- Zr3RhPdAuZn3 (P-6): r²SCAN zz component of the Au electric-field-gradient tensor in its principal axis system 18.7 ×10²¹ V/m², Au quadrupolar asymmetry parameter ηQ 0.00